TaNb2Cu6In3 [No. 65] | optB88-vdW (remark: doubtful: it includes the strain energy of another functional's geometry) | formation energy from the elements 0.1 eV per atom
ScAlN2 [P4mm] | r2SCAN | formation energy from the elements -1.7 eV per atom
CdLaZnIn2 [No. 107] | r2SCAN | formation energy from the elements -0.5 eV per atom
RbNa2AgSO [No. 31] | SevenNet-l3i5 (machine-learned potential) | formation energy from the elements -0.9 eV per atom
Ca2Pt3Au [No. 166] | PET-OMat-S (machine-learned potential) | formation energy from the elements -0.9 eV per atom
ScTiB4 [Immm] | r²SCAN+SOC | formation energy from the elements -1.0 eV per atom
TaW2N3 [No. 155] | rSCAN (remark: doubtful: it includes the strain energy of another functional's geometry) | formation energy from the elements -0.6 eV per atom
TaRhCoMn [No. 119] | optB88-vdW (remark: doubtful: it includes the strain energy of another functional's geometry) | formation energy from the elements -0.2 eV per atom